Computed values

Within HISS, Mo substituting for Al in α-Al2O3 (net spin 0 μB at charge -3 and 1 μB at charge -4, in a metastable form at charge -3) (remark: a lower electronic state was found; an unsure charge correction; this method missed its lab check) is found to have a transition level above valence band (-3/-4) of 7.14 eV and a transition level below conduction band (-3/-4) of 2.31 eV. Within PBE0-D3(BJ)/SMD//B3LYP-D4, aqueous HF etching of the Si–O bond of Si(OH)3-OC(O)CH3 (cluster model of deposited SiO2) (3 further explicit waters, etchant at 1 mol/L, associative path) (remark: this method missed its lab check) is found to have a Gibbs energy barrier at 25 °C (largest rise from the reactants or any minimum reached first) of 40.2 kJ/mol and a log10 of the Eyring rate per bond in s⁻¹ (25 °C, 1 mol/L of etchant) of 5.8. Mn substituting for Zn in sphalerite ZnSe (in its lowest form at each charge) was studied in DD-r2SCAN (remark: not checked against measurements), where its relaxation volume (charge 0) equals 5.8 Å³, its slope of the formation energy with tensile biaxial strain in the (001) plane (charge 0) equals -20 meV/% and its slope of the formation energy with tensile strain under uniaxial stress along [110] (charge 0) equals -10 meV/%. W on Ga's site with added H near the interface of amorphous Al2O3 on amorphous InGa3Zn2O8 (6.4 Å into the amorphous InGa3Zn2O8 from interface 1) was studied in HSE06 hybrid DFT (remark: one site in one model; the glass itself may hold the carrier; includes a wider rearrangement of the stack; an unsure charge correction; not checked against measurements), where its transition level above valence band of amorphous InGa3Zn2O8 (+4/+3) equals 2.45 eV. Within r2SCAN molecular dynamics, the recoil ejection of F from the surface of initially bare cubic TaN(100), then modified (added F: 5.2 per nm²) (kick along the outward normal to the F atom, which has 1 F-Ta bond to the surface and is outermost, 0.77 nm² cell at 0 K, one trajectory after a recoil of 6.21 eV) (remark: the fragment may still share charge with the slab where its flight was stopped) is found to have a rise of the F (at 7.09 fs) of 0.53 Å, a rise of the F (at 15.59 fs) of 1.06 Å, a rise of the F (at 24.29 fs) of 1.51 Å, a rise of the F (at 36.88 fs) of 2.04 Å and a rise of the F (at 51.23 fs) of 2.57 Å. the reaction SiHCl3* → SiHCl2* + Cl* on Si-terminated NiSi2(111) precovered with 7.8 CO per nm² (1.15 nm² cell) was studied in rev-vdW-DF2 (remark: this method missed its lab check on clean surfaces' barriers; the layer has a lower arrangement that the search missed; the surface itself rearranges; counts from the reactant's rearranged layer; the top may be too high, as its layer is in a higher form than the reactant's; the layer is metastable; the barrier may be too low, as DFT didn't follow the whole path), where its energy of the transition state relative to the gas-phase reactant equals 1.73 eV. acid hydrolysis of the Ge–O bond in Ge(OH)3-OSiH3 (a cluster model of SiGe oxide) with aqueous H3O⁺ (1 further explicit water, etchant at 1 mol/L, associative path) was studied in r2SCAN-D4/SMD//B3LYP-D4 (remark: this method missed its lab check; with so few waters the separated reactants lie too high, so the etchant seems too reactive), where its Gibbs energy of the reactant complex relative to the separated reactants (25 °C) equals 21.6 kJ/mol, its Gibbs energy of the first intermediate relative to the separated reactants (adduct, 25 °C) equals 57.6 kJ/mol, its Gibbs energy of the second intermediate relative to the separated reactants (adduct, 25 °C) equals 44.1 kJ/mol, its Gibbs energy of the third transition state relative to the separated reactants (Ge-O breaks and H transfer, 25 °C) equals 50.8 kJ/mol and its Gibbs energy of the product complex relative to the separated reactants (25 °C) equals 38.5 kJ/mol. Within a mean-field microkinetic model on RPBE//rev-vdW-DF2 (worse than guessing on published processes), CoSi2 growth by thermal ALD from Co(C5H5)(CO)2 and then SiH3CH3 on CoSi2(110) with Co/Si termination (doses: 10 Pa for 2 s then 100 Pa for 10 s, with 5 s purges) (remark: this model missed its lab check; the precursor already loosens a ligand as it lands; the model has no sink for the precursor's carbon, so any that stays limits growth; no growth of CoSi2, with solid C favoured; that may be false, as this functional puts deposition too far uphill) is found to have a net Co growth per cycle (100 °C) of 0.00 atoms/nm², a net Si growth per cycle (100 °C) of 0.00 atoms/nm², a net Co growth per cycle (200 °C) of 0.00 atoms/nm², a net Si growth per cycle (200 °C) of 0.00 atoms/nm², a net Co growth per cycle (300 °C) of 0.00 atoms/nm² and a net Si growth per cycle (300 °C) of 0.00 atoms/nm². Within r2SCAN+rVV10, the reaction C2H5* → H* + C2H4(g) (β-hydride elimination; the group's β H atom goes to a surface As atom that is three or more bonds from its site) at two bonded surface atoms (In-C2H5 and bare As) on InAs (110) surface, otherwise clean (1.57 nm² cell) is found to have a Bader charge of the reacting In atom at the transition state of 0.88 e, a Bader charge of the reacting As atom at the transition state of -0.51 e and a Bader charge of the reacting H atom at the transition state of -0.07 e. Within DFT-LDA, Ruddlesden-Popper Sr5Ti4O13 with 2 Ca for Sr in 2 formula units (lowest arrangement found, stress-free, space group Cc, the ideal Ruddlesden-Popper cell's axes a ≤ b) (remark: not checked against measurements; includes local shifts around the defects) is found to have a mean polar displacement of Ti along a of 0.022 Å, a mean polar displacement of Ti along b of 0.022 Å and a mean polar displacement of Ti along c of 0.004 Å. Within r2SCAN+rVV10//rev-vdW-DF2, HF* + O* → OH* + F* on Rh(100) (remark: not checked against measurements) is found to have a reaction energy (each species adsorbed separately) of -0.64 eV. Ta(NtBu)(NEt2)3 adsorbed on bare Al(111) (coverage 0.69 per nm², intact) was studied in rev-vdW-DF2 (remark: partly dissociated, with a bond stretched by over 18%), where its shortest bond from adsorbate N to surface Al equals 1.98 Å.